In the lab, Ge (Fd-3m) shows a bulk modulus of 75 GPa (4-coordinated). diamond-cubic Ge in Fd-3m was studied in PET-OMat-S (machine-learned potential), where its bulk modulus equals 56 GPa.